Q: What does r2SCAN give for a trigonal GaAlPAs(11-20) slab (space group P3m1) (film 3.9 angstroms in thickness)?
A: The electron affinity χ is 3.66 eV.

Task: estimate the LDA result for a sheet of Mo4Te5Se2S (remark: doubtful).
Answer: electron affinity χ 4.02 eV

Task: estimate the r2SCAN result for a tetragonal Ge3Si2C(100) slab (space group I-4m2) (d_slab = 3.7 Å, hydrogen termination).
Answer: electron affinity χ 3.38 eV

Task: estimate the r2SCAN result for a monoclinic Hg2ZnTe3(010) slab (space group Cc) (film 6.8 angstroms in thickness).
Answer: electron affinity χ 3.87 eV

Task: estimate the MS-PBEl result for a monoclinic CaV2O6(001) slab (space group C2/c) (film 8.3 angstroms in thickness).
Answer: electron affinity χ 3.81 eV

Q: What does WC give for a trigonal AlGaN2(11-20) slab (space group P3m1) (film 6.3 angstroms in thickness)?
A: The electron affinity χ is 3.51 eV.

Q: What does r2SCAN+SOC give for a monoclinic AgGeSiP3(010) slab (space group Cm) (film 3.8 angstroms in thickness)?
A: The electron affinity χ is 4.41 eV.

Task: estimate the LDA result for a free-standing 2D crystal of rhombohedral ScI3 (space group R-3) (4L).
Answer: electron affinity χ 4.39 eV

Q: What does HSE06 give for the (001) surface of BaWO4 (space group P21/m) (21.8 Å film)?
A: The electron affinity χ is 3.05 eV.

Q: What does PBEsol give for an orthorhombic Cd2Zn3S3Se2(100) slab (space group Imm2) (film 4.0 angstroms in thickness)?
A: The electron affinity χ is 3.59 eV.

Q: What does HSE06 give for the (11-20) surface of RbLi2BiCl6 (space group R-3) (9.9 Å film) (remark: doubtful: the cell's symmetry or starting geometry may have kept it from a lower structure)?
A: The electron affinity χ is 3.38 eV.

Task: estimate the rSCAN result for the (11-20) surface of KLiTlSb (space group R3m) (9.4 Å film).
Answer: electron affinity χ 2.94 eV